Calculated properties

[PBEsol] HfTe (hafnium telluride) (space group P-6m2, no. 187), (11-20) slab, 5.5 Å film: work function = 3.80 eV
[rev-vdW-DF2] BiSb5Se9 (space group Cm, no. 8): volume = 27.5 Å³ per atom
[r2SCAN] Pt2Ge (platinum germanide) (space group I4/mmm, no. 139), Sb incorporated on the Ge sublattice, 1 in 8: lattice constant a = 3.969 Å, lattice constant c = 6.468 Å, mean distance from the doped site to its 8 nearest neighbours = 2.651 Å, change in volume per atom = 2.239 %
[HSE06] Hf2Rh6C (space group Fm-3m), (111) surface, 13.7 Å film: calculated band gap = 0.00 eV
[r2SCAN] In4Al4P6SbAs (space group Cm) (remark: doubtful): electron effective mass = 0.33 electron masses
[HSEsol] ordered Cd0.75Zn0.25Se0.25Te0.75 (space group Pm, no. 6): calculated widest gap near the Fermi level = 1.453 eV, calculated gap between filled and empty levels = 1.453 eV
[PBEsol] ordered In0.8Al0.2P0.8As0.2 (space group I-4m2, no. 119): hole mass (harmonic mean over directions) = 0.144 m_e, shear modulus (Hill average) = 33.03 GPa, Young's modulus (Hill average) = 85.31 GPa, elastic constant C11 = 120.3 GPa, elastic constant C12 = 31.72 GPa
[r2SCAN] Co-Ni compound Co2Ni (space group I41/amd, no. 141), (101) slab, 10.3 Å film: calculated band gap = 0.00 eV
[r2SCAN] ordered MoS1.5Te0.5, Re incorporated on the Mo sublattice (next to 4 S and 2 Te) in a sheet, 1 in 12: calculated widest gap near the Fermi level = 1.152 eV, calculated gap between filled and empty levels = 0.000 eV
[LDA] Y-Ag-Zn-Al compound Y2AgZn4Al3 (space group P-4m2, no. 115) (remark: doubtful): density of states within about 0.4 eV of the Fermi level = 0.391 states/eV per atom
[rVV10] HfZrPtTe6 (hafnium zirconium platinum telluride) (space group P3m1, no. 156), neutral Te-site vacancy (site 3 of 6), 36-atom cell (remark: doubtful: the average over energy may be far from the value at the Fermi level itself, and can even change the other way): density of states within about 0.4 eV of the Fermi level = 0.416 states/eV per atom
[r2SCAN] Mg3V2O8 (space group Cmce), Sb substituting for Mg (site 2 of 2), 1 in 6: lattice constant a = 6.181 Å, lattice constant b = 11.68 Å, lattice constant c = 8.336 Å, mean distance from the doped site to its 6 nearest neighbours = 2.243 Å, change in volume per atom = 5.196 %
[r2SCAN] Mg-Pd-Cu compound MgPd3Cu2 (space group P-3m1, no. 164), (10-10) slab, 3.7 Å film: surface energy = 1.77 J/m²
[LDA] Sc-Hf-Ag compound ScHfAg (space group Pnma, no. 62), (001) slab, 6.0 Å film: calculated band gap = 0.00 eV
[HISS] Sr-Zn-Ga compound SrZn3Ga2 (space group P6/mmm, no. 191), neutral Zn-site vacancy, 36-atom cell: density of states within about 0.4 eV of the Fermi level = 0.267 states/eV per atom
[r²SCAN+rVV10] Ni-Au-Sn compound Ni2AuSn4 (space group R-3m, no. 166), (11-20) slab, 4.2 Å film: surface energy = 1.06 J/m²
[MS-B86bl] LaN2 (lanthanum nitride) (space group Fm-3m, no. 225): density of states within about 0.2 eV of the Fermi level = 1.389 states/eV per atom, mean Fermi velocity = 3.048 10⁵ m/s
[sX-LDA] NaLi2Au3C6 (space group R32) (remark: doubtful: it includes the strain energy of another functional's geometry): energy of mixing from LiAuC2 and NaAuC2 in the P-6m2 structure = 4.089 meV/atom
[SevenNet-l3i5 (machine-learned potential)] Ir-Cu compound IrCu3 (space group P63/mmc, no. 194), (10-10) slab, 13.4 Å film: surface energy = 1.54 J/m²
[r2SCAN] YCo2AlC (space group Cmcm), Rh substituting for Co, 1 in 12: substitution energy = -0.88 eV
[r2SCAN] L12 FePd3: density of states within about 0.2 eV of the Fermi level = 0.545 states/eV per atom, spin polarisation near the Fermi level = -49.16 %, largest spin moment on one atom = 3.579 μB; vs experiment: ordered moment 2.73 μB (Cu3Au type, for Fe, 300 K, neutron diffraction and magnetization)
[r2SCAN] Y-Pt-Au compound Y5PtAu4 (space group P4/mmm, no. 123), (101) slab, 6.9 Å film: mean distance to the nearest neighbour = 2.889 Å, distance between the film's outermost nuclei = 5.820 Å, shortest distance between two atoms = 2.738 Å
[r²SCAN+SOC] Ti6ZnBi (space group P-6m2), Sb substituting for Bi, 1 in 6 (remark: doubtful: the average over energy may be far from the value at the Fermi level itself, and can even change the other way): density of states within about 0.4 eV of the Fermi level = 1.084 states/eV per atom
[r²SCAN+SOC] Ir-Rh-Al compound Ir5RhAl6 (space group Cmmm, no. 65): density of states within about 0.4 eV of the Fermi level = 0.285 states/eV per atom
[HSE06+D3(BJ)] PtSe4 (platinum selenide) (space group P21/c, no. 14), atomically thin sheet, 1 layer (remark: doubtful): calculated band gap = 0.40 eV
[EAM (force field)] Ti-Mo compound Ti5Mo3 (space group P4/mmm, no. 123), (110) slab, 6.7 Å film: surface energy = 1.61 J/m²
[r²SCAN+SOC] Y4AsP2 (space group P21/m), neutral P-on-As antisite, 28-atom cell, from the pure elements (remark: doubtful: it includes the strain energy of another functional's geometry): formation energy = 0.10 eV
[r2SCAN] Ti-W-Ru compound Ti5WRu4 (space group P4/mmm, no. 123): lattice constant a = 3.072 Å, lattice constant c = 15.60 Å
[r2SCAN] wurtz-stannite Cu2ZnSiS4, Fe incorporated on the Cu sublattice, 1 in 8: substitution energy = 0.82 eV
[r2SCAN] Al6P2As3Sb (space group P3m1), Se substituting for As (site 3 of 3), 1 in 12: substitution energy = 0.68 eV
[OFR2] Fe-Ni compound Fe7Ni (space group I4/mmm, no. 139), neutral Ni-site vacancy, 32-atom cell, Fe-rich (remark: doubtful: it includes the strain energy of another functional's geometry): formation energy = 2.56 eV
[Stillinger-Weber (force field)] HgZnSSe (space group Pm): lowest optical phonon at the zone centre (negative if imaginary) = 56.73 cm⁻¹